Within DFT (PBEsol), HfTi2InB2 in R3m is found to have an electrical resistivity of a square nanowire 8 nm wide at 300 K of 43.8 μΩ-cm.

ScMnB4 in Cmmm was studied in DFT (r2SCAN), where its mass per unit volume equals 4.51 g cm⁻³, its cohesive energy equals 6.04 eV/atom and its DOS(E_F) equals 0.25 per eV per atom.

strontium zinc phosphide (SrZn₂P₂) in P3̄m1 was studied in DFT (r2SCAN), where its heavier-carrier mean m* equals 0.38 m_e.

lanthanum iron nitride (La₃FeN₄) in Pmmm was studied in DFT (r2SCAN), where its mean atomic volume equals 16 Å3/atom.